## gas-phase dissociation SnHEt3 → SnEt3 + H
CCSD(T)//ωB97X-D3(BJ) results
remark: not checked against measurements
energy required to break the bond at T = 0 K: 3.23 eV

## C at the coincidence interface of Rh(111) with β-Si3N4(0001), one solute atom per 1.56 nm², matched at 25:3 surface cells, rotated by 30°, Si3N4 strained by 2% and 2%
r²SCAN results
remark: not checked against measurements; an idealized interface, with no sites tried inside the Si3N4; the host has moments that may be an artifact; the fracture surfaces are metastable; includes a transfer of charge that parted faces wouldn't have
fracture-surface segregation energy of an interstitial solute relative to bulk Rh, solute on the Si3N4 side (negative if bound): 0.29 eV

## ferroelectric lithium metatantalate in No. 161, Ga on the Ta site (Ga_{Ta})
r²SCAN results
Bader charge on Ga for defect charge state q = +2: 2.04 e

## ScF3(100) at its fivefold site, reaction Sc(OiPr)3* → Sc vacancy + Sc(OiPr)3(g) at a top Sc atom (originally bonded to 5 F), A = 1.62 nm² per surface cell
HSE06-D3(BJ)//r2SCAN+rVV10 results
remark: not checked against measurements; a state may be metastable; includes a rearrangement of the surface; the vacancy's form may be peculiar to r2SCAN+rVV10
etch product desorption energy: 5.64 eV

## the reaction Al(EtCp)Cl2* → Al(EtCp)Cl* + Cl* on Al/Co-terminated CoAl(110)
r2SCAN+rVV10//rev-vdW-DF2 results
remark: the same calculation in rev-vdW-DF2 missed its lab check; an adsorbate's ring lies on the surface, and has nearly left its metal; the slab's lower magnetic state isn't used
activation energy from the adsorbed reactant: 0.09 eV

## a bilayer of GaSe-type Ga2SSe (S-Ga-Ga-Se from the bottom) on GaSe-type Ga2SSe (Se-Ga-Ga-S from the bottom) midway between AbbA BaaB and AbbA CbbC stacking, sites lettered from the bottom, anions in capitals
HSE06-D3(BJ) on r2SCAN+rVV10 geometries results
remark: not checked against measurements; sensitive to the layer spacing, which this method didn't relax
total energy relative to AbbA BaaB stacking: 18.01 meV per unit cell

## Mo(acac)3* → Mo(acac)2* + acac* on B-precovered Mo(110) (24.0 B/nm²), 1.75 nm² cell, acac: acetylacetonate
RPBE//rev-vdW-DF2 results
remark: the search may have missed a lower arrangement of the layer; DFT didn't follow the whole path; the reactant is unbound in this method, so this means little
activation energy from the adsorbed reactant: 0.45 eV

## diamond cubic Si in Fd-3m, Au on Si's site next to S on Si's site, net spin 2 μB at charge +1 and 1 μB at charge 0
DD-r2SCAN results
remark: the spin is unsure
generalized coordinate change ΔQ, charge states +1/0: 2.39 amu^½ Å
largest atomic displacement between the +1 and 0 charge states: 0.13 angstrom

## gas-phase formation of Pt(NH2)4F2 and HF from Pt(NH2)3F3 and NH3 by protonolysis
ωB97X-D3(BJ) results
length of the newly formed H–F bond in the second product: 0.93 angstrom
MBO of the newly formed H–F bond in product 2: 0.97

## niobium (110) surface, bare before adsorption, with 19.6 × 10¹⁴ H atoms/cm² adsorbed, removal of one surface atom as Nb(g), A = 0.92 nm² per surface cell
r2SCAN+rVV10 results
remark: not checked against measurements; an upper bound
removal energy of the most easily removed site found, with surface species providing any ligands: 8.51 eV

## amorphous SiO2 with 1.4 free OH per nm², etch step (*O)3SiF + H2O(g) → (*O)2SiF(OH) + *OH (H2O breaking the Si-O back bond), at the Si that starts bonded to F at 1.58, O at 1.63, O at 1.63 and O at 1.65 Å, whose 1.65 Å bond breaks, 1.45 nm² cell
HSE06-D3(BJ)//r2SCAN+rVV10 results
remark: r2SCAN+rVV10 missed its lab check on barriers; a higher saddle may lie on the way; one patch of a glass that a learned potential made; one site of one small amorphous model; the barrier may be largely the molecule's release from another site; the surface is metastable, as it has a lower form
activation energy Ea with respect to the adsorbed reactant state: 1.37 eV
E(TS) − E(separated reactants): 0.52 eV
Ea (reverse): 2.35 eV

## metal-insulator-metal stack (amorphous SiO2, Ru(0001) electrodes, O excess of 1.1 atoms/nm²), added Ti atom (bonded to 4 O at 1.77 to 1.89 Å; 2.6 Å into the amorphous SiO2 from the electrode's outer plane) at Ti on Si's site (2.6 Å into the amorphous SiO2 from the electrode's outer plane) in a stack
PBEsol ΔSCF on r2SCAN geometries results
remark: atoms' shifts narrowly missed their lab check; one small model of the interface; a final state screened by an electron from the metal, up to 1 eV under the poorly screened one; the oxide's binding energies are probably too high
Ti 2p3/2 XPS peak position in binding energy (EF = 0, calibrated to one measured peak): 456.53 eV

## HCl-induced splitting of AlF2(H2O)-OAl(OH)2(H2O) (Al2O3 model cluster) at its Al–O bond under aqueous conditions, route starting with metal binding of the new group, in 1 M pre-associated etchant with 3 extra explicit solvent waters
ωB97M-V/SMD//B3LYP-D4 results
remark: this method missed its lab check; the change with temperature is unreliable; the metal has fewer neighbors than in many solids, so may react far more easily than its film; the metal may hold too few waters; ωB97M-V's barriers on metals are below measured ones; forms with a further bridge, which can be much lower, were left out
ΔG‡(80 °C, largest rise from reactants or any earlier minimum): 62.4 kJ/mol
decadic logarithm of the Eyring–Polanyi rate per bond in s⁻¹ at 80 °C with the pre-formed etchant complex at 1 mol dm⁻³: 3.6

## Si dangling bond bonded to two Si atoms and one Ge atom near the SiO2/strained Si0.5Ge0.5(001) interface, Si0.5Ge0.5 at the in-plane lattice constant of Si, 0.8 Å into the Si0.5Ge0.5 from interface 2, total charge +1, reaction: Si-H + H on an anion → bare Si + H2
r2SCAN + transition-state theory with a kT/h prefactor results
remark: one path at one site in one model; the same calculation in HSE06 missed its lab check
log10 k_−1 (k_−1 in s⁻¹, reverse step, ZPE-corrected) at 125 °C: 8.2
log10 k_−1 (k_−1 in s⁻¹, reverse step, ZPE-corrected) at 400 °C: 10.4

## the second intermediate in the aqueous oxidation of the Si-Si bond of Si(OH)F-Si on an edge of a ten-atom cage cut from silicon and capped with H, as on a (100) face (a cluster model of silicon) by peracetic acid with HF, 3 further explicit waters, etchant at 1 mol/L, its parts already together, multistep oxidation; at this point: adduct
B3LYP-D4/C-PCM results
Si–Si_LG distance (LG: leaving group): 2.369 angstrom

## cubic yttrium(III) oxide, Ca-H pair (Ca_{Y}–H_{i}), charge q = 0, host site Y (CN 6, d(Y–O) = 2.28 Å)
r²SCAN results
remark: such values missed their lab check
ΔEB(O 1s) w.r.t. perfect bulk (initial-state approx., 1 atom, 1.4 Å from defect center): 1.68 eV
ΔEB(O 1s) w.r.t. perfect bulk (initial-state approx., 1 atom, 2.2 Å from defect center): -0.27 eV
ΔEB(O 1s) w.r.t. perfect bulk (initial-state approx., 1 atom, 2.3 Å from defect center): -0.28 eV
initial-state O 1s BE shift vs. pristine bulk (one atom at 2.9 Å from the defect center, lower-valued of 2 distinct environments there): -0.32 eV
initial-state chemical shift of the oxygen 1s binding energy, referenced to the perfect lattice, for the atom with the higher value of 2 distinct kinds lying 2.9 Å from the centre of the defect: -0.20 eV
ΔEB(O 1s) w.r.t. perfect bulk (initial-state approx., 1 atom, 3.0 Å from defect center): 0.26 eV

## HfZrO4 in Pc, W on Hf's site, polar orthorhombic phase, Hf and Zr in alternate (001) planes, charge -2, spin 1, about C1 symmetry
HSE06 results
remark: this charge is never the stable one
N↑ − N↓ summed over all Hf atoms: 0.04 electrons
N↑ − N↓ summed over all O atoms: 0.40 electrons
N↑ − N↓ summed over all W atoms: 1.62 electrons
N↑ − N↓ summed over all Zr atoms: -0.05 electrons

## clean anatase TiO2(101), surface O atom (bonded to 2 Ti, and to Si of the adsorbate; 0.3 Å above the adsorbate-free surface's top heavy atom) beside reacted SiCl4 (split into Cl3Si (on O and Ti) and Cl (on Ti)), at a coverage of 0.86/nm²
r2SCAN+rVV10 results
remark: other products may be lower
length of the shortest oxygen–titanium bond: 2.08 angstrom
length of the longest oxygen–titanium bond: 2.22 angstrom
O–Si(ads) bond length: 1.60 angstrom

## single O atom adsorbed on V(110)
RPBE results
remark: not checked against measurements; the slab's magnetism may be an artefact
ΔE_ads from the free atom (negative = exothermic): -7.710 eV

## H/Ge(100)-(2×1) with H-Ge-Ge-H dimers, etch step (*Ge)2(*GeH)GeBr + HCl(g) → (*Ge)2GeBrCl + *GeH2 (HCl breaking the Ge-Ge dimer bond), 1.28 nm² slab model
r2SCAN+rVV10 results
interatomic distance between the newly bonded Ge and Cl atoms in the product: 2.21 angstrom
interatomic distance between the newly bonded Ge and H atoms in the product: 1.54 angstrom

## amorphous Al2O3 on amorphous InGaZn4O7, Zn atom (bonded to 3 O at 1.97 to 2.08 Å and 1 Zn at 2.51 Å; 1.7 Å from the defect's centre; 2.2 Å into the amorphous InGaZn4O7 from the interface) at an O vacancy (charge 0; 1.4 Å into the amorphous InGaZn4O7 from the interface) in a stack
r2SCAN ΔSCF on HSE06 geometries results
remark: atoms' shifts narrowly missed their lab check; one small model of the interface
Zn 2p chemical shift relative to the same atom in the absence of the defect: 0.00 eV

## non-crystalline Ga2O3, interstitial H (charge -1; with two electrons trapped on metals)
r²SCAN results
remark: not checked against measurements; a learned potential made the glass; without the cell's charged background, about 0.2 eV higher per unit of positive charge; with the core hole its sign may differ; some sites may ionize in a larger cell; most sites include a lasting rearrangement of the glass
initial-state O 1s core-level shift (CLS) in binding energy versus the same atoms in the pristine host, averaged first over non-OH O within a 4 Å radius of the defect and then over 34 defect sites: -0.09 eV
initial-state chemical shift of the O 1s binding energy (average for O up to 4 Å from the defect, OH groups excluded, relative to their own defect-free values, lower end of the range over 34 sites): -0.32 eV
initial-state O 1s core-electron binding energy shift (ΔCEBE) from the same atoms in the defect-free host, averaged over non-hydroxyl O within 4 Å of the defect, maximum of 34 sites sampled: 0.05 eV

## gaseous SiCpH, name: (cyclopentadienyl)hydridosilicon
G0W0@ωB97X-D3(BJ)//ωB97X-D3(BJ) results
electron binding energy of occupied level 1, numbered downward from the highest with degenerate levels taken together: 8.5 eV
electron binding energy of occupied level 2, numbered downward from the highest with degenerate levels taken together: 9.2 eV
electron binding energy of occupied level 3, numbered downward from the highest with degenerate levels taken together: 9.5 eV
electron binding energy of occupied level 4, numbered downward from the highest with degenerate levels taken together: 12.7 eV
electron binding energy of occupied level 5, numbered downward from the highest with degenerate levels taken together: 13.5 eV
electron binding energy of occupied level 6, numbered downward from the highest with degenerate levels taken together: 14.0 eV

## tetragonal polymorph of ZrO2 (P42/nmc) with 12.5% of its cation sites taken by La and 6.25% by W, zero pressure, one Zr26La4W2O64 SQS
r2SCAN+rVV10 results
remark: the tetragonal cell is distorted, and is tetragonal only on average
CN_eff(La): 7.6
d_mean(La), bond length: 2.420 angstrom
CN_eff(Zr): 6.4
d_mean(Zr), bond length: 2.151 angstrom
CN_eff(W): 5.1
d_mean(W), bond length: 1.877 angstrom